{"formula": "Ti2Ta2NbCo5", "sg": "P4/mmm", "case": "+3% biaxial strain in the (110) plane", "xc": "PET-OMAD-S (machine-learned potential)", "cell volume per atom [Å³/atom]": 13.4}
{"formula": "Dy2Co3Zn3Ge3", "sg": "P-62m", "xc": "GGA-PBE", "remark": "4f levels left out", "computed E_CBM − E_VBM over the mesh k-points only (may exceed the true E_g, taken as 0 if below 0.1 eV) [eV]": 0.00}